DFT results

compound & system & theory & remark & binding energy of the dissolved species in the host (free gas as zero, negative if bound) [eV] & ZPE correction to the solution energy [eV] \\
\hline
amorphous Hf2Si2O5N2 & one H2 molecule, at one cell's lowest site, centred 2.5 Å from the nearest atom of the undisturbed glass, closest contact H to O 2.47 Å & r2SCAN+rVV10 & not checked against measurements; a learned potential made the glass & 0.02 & 0.12 \\
Si$_{36}$O$_{75}$H$_{6}$ model of amorphous SiO$_{2}$ with a 1:6 OH-to-Si ratio & one NO molecule, at one cell's lowest site, centred 3.14 Å from the nearest atom of the undisturbed glass, closest contact N to H 2.10 Å & r2SCAN+rVV10 & not checked against measurements; the glass is a bond-switching model; the search can miss sites where the gas takes an electron or reacts & -0.38 & 0.03 \\